With r2SCAN, we obtain for LaV₂OF₅ (Fdd2) a largest atomic moment of 2.16 μB, a magnetisation of 0.00 T and a lead of parallel spins over the best other order of -72 meV per magnetic atom.

Calculations on Rb3LaBr6 (R3) with an optimally tuned hybrid (PBE-based, with a spin-orbit correction) yield a calculated excess of the least direct gap over the band gap, by the optimally tuned hybrid of 0.00 eV.